Simulation summary

NiPtF6 in P-31c, at 600 kelvin; r2SCAN+U; frequency at which the normalised accumulated lattice thermal conductivity for 100 nm crystallites reaches 50% 66 cm⁻¹; frequency at which the normalised accumulated lattice thermal conductivity for 100 nm crystallites reaches 90% 182 cm⁻¹
cubic perovskite RbMgF3 in Pm-3m, at 600 K; r2SCAN; frequency at which the normalised accumulated lattice thermal conductivity for 100 nm crystallites reaches 50% 117 cm⁻¹; frequency at which the normalised accumulated lattice thermal conductivity for 100 nm crystallites reaches 90% 304 cm⁻¹
Sc2InIrO8 in Cmmm, at 600 K; r2SCAN; frequency at which the normalised accumulated lattice thermal conductivity for 100 nm crystallites reaches 50% 84 cm⁻¹; frequency at which the normalised accumulated lattice thermal conductivity for 100 nm crystallites reaches 90% 248 cm⁻¹
Gd2GeI2 in P-3m1, at 600 kelvin; r2SCAN+rVV10; frequency at which the normalised accumulated lattice thermal conductivity for 100 nm crystallites reaches 50% 50 cm⁻¹; frequency at which the normalised accumulated lattice thermal conductivity for 100 nm crystallites reaches 90% 111 cm⁻¹
Th2N2Te in I4/mmm, at 600 kelvin; r2SCAN; frequency at which the normalised accumulated lattice thermal conductivity for 100 nm crystallites reaches 50% 93 cm⁻¹; frequency at which the normalised accumulated lattice thermal conductivity for 100 nm crystallites reaches 90% 442 cm⁻¹
La2ZnO4 in Pnma, at 300 kelvin; r2SCAN; frequency at which the normalised accumulated lattice thermal conductivity for 100 nm crystallites reaches 50% 55 cm⁻¹; frequency at which the normalised accumulated lattice thermal conductivity for 100 nm crystallites reaches 90% 162 cm⁻¹
LaAsO3 in P2_1/c, at 600 kelvin; r2SCAN; frequency at which the normalised accumulated lattice thermal conductivity for 100 nm crystallites reaches 50% 55 cm⁻¹; frequency at which the normalised accumulated lattice thermal conductivity for 100 nm crystallites reaches 90% 245 cm⁻¹
KCuNpS3 in Cmcm, at 300 kelvin; r2SCAN; frequency at which the normalised accumulated lattice thermal conductivity for 100 nm crystallites reaches 50% 53 cm⁻¹; frequency at which the normalised accumulated lattice thermal conductivity for 100 nm crystallites reaches 90% 99 cm⁻¹
AgFeV2O7 in P-1, at 300 kelvin; r2SCAN+U; frequency at which the normalised accumulated lattice thermal conductivity for 100 nm crystallites reaches 50% 95 cm⁻¹; frequency at which the normalised accumulated lattice thermal conductivity for 100 nm crystallites reaches 90% 344 cm⁻¹
ordered BaTe0.2Se0.8 in Immm, at 600 kelvin; r2SCAN+rVV10; frequency at which the normalised accumulated lattice thermal conductivity for 100 nm crystallites reaches 50% 53 cm⁻¹; frequency at which the normalised accumulated lattice thermal conductivity for 100 nm crystallites reaches 90% 89 cm⁻¹
FeAlO(PO4) in P2_1/c, at 300 kelvin; r2SCAN+U; frequency at which the normalised accumulated lattice thermal conductivity for 100 nm crystallites reaches 50% 74 cm⁻¹; frequency at which the normalised accumulated lattice thermal conductivity for 100 nm crystallites reaches 90% 219 cm⁻¹
CuInAl4S8 in R3m, at 600 kelvin; r2SCAN; frequency at which the normalised accumulated lattice thermal conductivity for 100 nm crystallites reaches 50% 58 cm⁻¹; frequency at which the normalised accumulated lattice thermal conductivity for 100 nm crystallites reaches 90% 189 cm⁻¹
SrMnO3 in C222_1, at 300 kelvin; r2SCAN+U; frequency at which the normalised accumulated lattice thermal conductivity for 100 nm crystallites reaches 50% 136 cm⁻¹; frequency at which the normalised accumulated lattice thermal conductivity for 100 nm crystallites reaches 90% 441 cm⁻¹
Ca2Sc2Si2O in I4/mmm, at 300 kelvin; r2SCAN; frequency at which the normalised accumulated lattice thermal conductivity for 100 nm crystallites reaches 50% 104 cm⁻¹; frequency at which the normalised accumulated lattice thermal conductivity for 100 nm crystallites reaches 90% 250 cm⁻¹
aluminate sodalite Cd4Al6O12Te, at 600 kelvin; r2SCAN; frequency at which the normalised accumulated lattice thermal conductivity for 100 nm crystallites reaches 50% 50 cm⁻¹; frequency at which the normalised accumulated lattice thermal conductivity for 100 nm crystallites reaches 90% 350 cm⁻¹
RhSnSbO6 in P42nm, at 300 K; r2SCAN; frequency at which the normalised accumulated lattice thermal conductivity for 100 nm crystallites reaches 50% 124 cm⁻¹; frequency at which the normalised accumulated lattice thermal conductivity for 100 nm crystallites reaches 90% 255 cm⁻¹
Sr4OBr6 in P6_3mc, at 600 kelvin; r2SCAN+rVV10; frequency at which the normalised accumulated lattice thermal conductivity for 100 nm crystallites reaches 50% 29 cm⁻¹; frequency at which the normalised accumulated lattice thermal conductivity for 100 nm crystallites reaches 90% 109 cm⁻¹
Sr3Ca3As4P2 in P-62m, at 600 kelvin; r2SCAN+rVV10; frequency at which the normalised accumulated lattice thermal conductivity for 100 nm crystallites reaches 50% 57 cm⁻¹; frequency at which the normalised accumulated lattice thermal conductivity for 100 nm crystallites reaches 90% 116 cm⁻¹
Ba3FeUS6 in R-3c, at 300 kelvin; r2SCAN+rVV10; frequency at which the normalised accumulated lattice thermal conductivity for 100 nm crystallites reaches 50% 43 cm⁻¹; frequency at which the normalised accumulated lattice thermal conductivity for 100 nm crystallites reaches 90% 135 cm⁻¹
cubic Tm2O3, at 600 kelvin; r2SCAN; frequency at which the normalised accumulated lattice thermal conductivity for 100 nm crystallites reaches 50% 62 cm⁻¹; frequency at which the normalised accumulated lattice thermal conductivity for 100 nm crystallites reaches 90% 142 cm⁻¹
Ba3Al2S6 in C2/c, at 300 kelvin; r2SCAN+rVV10; frequency at which the normalised accumulated lattice thermal conductivity for 100 nm crystallites reaches 50% 37 cm⁻¹; frequency at which the normalised accumulated lattice thermal conductivity for 100 nm crystallites reaches 90% 163 cm⁻¹
α-CrPO4-type SrCo2Fe(PO4)3, at 600 kelvin; r2SCAN+U; frequency at which the normalised accumulated lattice thermal conductivity for 100 nm crystallites reaches 50% 73 cm⁻¹; frequency at which the normalised accumulated lattice thermal conductivity for 100 nm crystallites reaches 90% 429 cm⁻¹
CsAlO2 in Fd-3m, at 300 kelvin; r2SCAN; frequency at which the normalised accumulated lattice thermal conductivity for 100 nm crystallites reaches 50% 180 cm⁻¹; frequency at which the normalised accumulated lattice thermal conductivity for 100 nm crystallites reaches 90% 416 cm⁻¹
PtSnSe in Pca21, at 300 K; r2SCAN; frequency at which the normalised accumulated lattice thermal conductivity for 100 nm crystallites reaches 50% 59 cm⁻¹; frequency at which the normalised accumulated lattice thermal conductivity for 100 nm crystallites reaches 90% 110 cm⁻¹